The ligand transfer O* + TiF4 → O-TiF3* + F*, which hands F to a top Al atom (originally bonded to 3 O) on clean α-Al₂O₃(0001) surface (1.37 nm² cell) was studied in HSE06-D3(BJ)//r2SCAN+rVV10 (remark: not checked against measurements; a higher saddle may lie on the way), where its intrinsic activation energy (relative to the adsorbed reactant) equals 0.10 eV, its ETS − E_separated reactants equals -4.27 eV and its reverse barrier equals 0.15 eV.
the aqueous cleavage of the Si-N bond of Si(OH)₃-N(SiH₃)₂ (a cluster model of silicon nitride) by H₂O₂ with its O-O bond intact (3 further explicit waters, etchant at 1 mol/L, associative path) was studied in ωB97M-V/SMD//B3LYP-D4 (remark: this method missed its lab check; ωB97M-V's Si-N barriers are far below those from measured etch rates), where its Δ‡G at 25 °C (greatest increase from the reactants or any preceding local minimum) equals 102.1 kJ/mol, its log10 of the reaction rate per bond in 1/s from the Eyring equation at 25 °C with 1 M etchant equals -5.1 and its log_10 of the per-bond second-order Eyring rate constant (M⁻¹ s⁻¹) at 25 °C in the dilute limit equals -5.1.
An O atom (of a hydroxyl; neighbours Ga at 1.91 Å (which has 4 O), Zn at 2.23 Å (5 O), In at 2.30 Å (6 O); H at 1.012 Å; 1.01 Å from the defect) at interstitial H (charge +1; as a hydroxyl; nearest metals Ga at 2.2 Å, Zn at 2.4 Å, Zn at 2.6 Å, Ga at 2.9 Å and In at 2.9 Å) in amorphous In-Ga-Zn oxide (In:Ga:Zn = 2:1:3) was studied in r2SCAN (remark: such values missed their lab check; a learned potential made the glass), where its C_Q(¹⁷O) equals 4.03 MHz and its asymmetry ηQ of the quadrupole coupling tensor equals 0.76.
The etch step (*Si)3CH + F2(g) → (*Si)2CHF + *SiF (F2 breaking the C-Si back bond) on SiC (4H polytype, (0001̄) surface, each top C singly H-terminated) (0.98 nm² cell) was studied in r2SCAN+rVV10 (remark: on the hexagonally stacked one of this polytype's two terraces), where its zero-point term in the energy of reaction, referenced to the separated reactants equals 0.08 eV.